Computed values

1. a-InGaZnO4 model prepared by cooling at 270 K/ps, In atom (bonded to 7 O; to 6 O without the defect; 2.92 Å from the defect) at interstitial H (charge -1; as a hydroxyl; nearest metals Zn at 2.3 Å, In at 2.5 Å, In at 2.6 Å, In at 2.7 Å and In at 2.9 Å): r²SCAN (remark: not checked against measurements; a learned potential made the glass; metals trap two of the electrons, and in HSE06 such forms are almost never as stable as charge +1; without the cell's charged background, about 0.2 eV higher per unit of positive charge; with the core hole its sign may differ) initial-state indium 1s core-electron binding energy minus its mean value in the film without defects 0.02 eV, In 1s binding energy shift in the initial-state approximation, relative to the same atom without the defect 0.03 eV